First-principles data

| Formula | Functional | Remark | Result |
|---|---|---|---|
| WTe2/HfSe2 van der Waals heterostructure | HSE06 with r2SCAN's spin-orbit shift | unreliable, as it has next to no gap | theoretical band gap of HfSe2 1.132 eV; theoretical band gap of WTe2 1.139 eV |
| GaS on antimonene | HSE06 with r2SCAN's spin-orbit shift | - | theoretical band gap of antimonene 1.466 eV; theoretical band gap of GaS 3.297 eV |